Calculated properties

| Formula | Functional | Remark | Activation barrier from the adsorbed reactant [eV] |
|---|---|---|---|
| decomposition of adsorbed Ti(HF)NF₂ to adsorbed TiNF₂ and adsorbed HF on N/Ti-terminated TiN(100) | rev-vdW-DF2 | this method missed its lab check; a bond is so stretched that an adsorbate may be little more than its pieces; freeing the products takes more than this barrier; a reactant or product has no intact minimum | 0.18 |
| AlBrCl* dissociation to AlCl* + Br* on the (110) face of the γ phase of TiAl, Al-terminated | RPBE//rev-vdW-DF2 | - | 0.27 |